ScAgSSe [Cm] was studied in PBEsol (remark: doubtful), where its direction-averaged optical dielectric constant equals 12.28 and its long-wavelength index of refraction (isotropic average) equals 3.504.
MgLaY [I4mm] was studied in HSE06 (remark: doubtful: the average over energy may be far from the value at the Fermi level itself, and can even change the other way), where its N(E) within ~0.2 eV of E_F equals 0.940 states/eV per atom.